Calculated properties

At the transition-state theory on HSE06-D3(BJ)//r²SCAN+rVV10 level, the reaction GeH3SiH3(g) → GeH3* + SiH3* (dissociative adsorption; the two halves go to facing atoms of two dimer rows) at whichever two nearby dimer atoms give the lowest path (bare Ge and bare Ge) on clean germanium (001) surface with a 2×1 reconstruction (2.56 nm² surface cell) (remark: r2SCAN+rVV10 missed its lab check on barriers) shows a log10 of the rate of crossing the barrier in s⁻¹ (from the gas at 1 Torr, per free site, 300 °C) of 2.6, a log10 of the rate of crossing the barrier in s⁻¹ (from the gas at 1 Torr, per free site, 400 °C) of 2.5, a log10 of the rate of crossing the barrier in s⁻¹ (from the gas at 1 Torr, per free site, 500 °C) of 2.3, a log10 of the rate constant of crossing the barrier in s⁻¹ (from the adsorbed state, 300 °C) of 7.4, a log10 of the rate constant of crossing the barrier in s⁻¹ (from the adsorbed state, 400 °C) of 8.1 and a log10 of the rate constant of crossing the barrier in s⁻¹ (from the adsorbed state, 500 °C) of 8.7.

At the transition-state theory on rev-vdW-DF2//r²SCAN+rVV10 level, the reaction Si-O-H* + GaMe3 → Si-O-GaMe2* + CH4 (next cycle's ligand exchange; following O-H* + SiCl4 → O-SiCl3* + HCl and then O-SiCl3* + H2O → O-SiCl2(OH)* + HCl and then O-SiCl2(OH)* + H2O → O-SiCl(OH)2* + HCl and then O-SiCl(OH)2* + H2O → O-Si(OH)3* + HCl; the grafted Si is bonded to one O of the surface) on α-cristobalite SiO2(101) with 4.9 single silanols per nm² (1.63 nm² cell) (remark: r2SCAN+rVV10 missed its lab check on barriers) shows a log10 of the rate of crossing the barrier in s⁻¹ (from the gas at 1 Torr, per free site, 100 °C) of 0.9, a log10 of the rate of crossing the barrier in s⁻¹ (from the gas at 1 Torr, per free site, 200 °C) of 0.8, a log10 of the rate of crossing the barrier in s⁻¹ (from the gas at 1 Torr, per free site, 300 °C) of 0.8, a log10 of the rate of crossing the barrier in s⁻¹ (from the gas at 1 Torr, per free site, 400 °C) of 0.8, a log10 of the rate constant of crossing the barrier in s⁻¹ (from the adsorbed state, 100 °C) of 4.9 and a log10 of the rate constant of crossing the barrier in s⁻¹ (from the adsorbed state, 200 °C) of 6.6.

According to transition-state theory on RPBE//r²SCAN+rVV10, the reaction H2S(g) → SH* + H* (dissociative adsorption; SH goes to the Si adatom and H to the Si rest atom) at an adatom and the nearest rest atom (bare Si and bare Si) on clean Si(111)-2×2 with adatoms (1.54 nm² cell) (remark: r2SCAN+rVV10 missed its lab check on barriers) has a log10 of the rate of crossing the barrier in s⁻¹ (from the gas at 1 Torr, per free site, 400 °C) of 1.8, a log10 of the rate of crossing the barrier in s⁻¹ (from the gas at 1 Torr, per free site, 600 °C) of 1.9, a log10 of the rate of crossing the barrier in s⁻¹ (from the gas at 1 Torr, per free site, 800 °C) of 2.0 and a log10 of the rate of crossing the barrier in s⁻¹ (from the gas at 1 Torr, per free site, 1000 °C) of 2.1.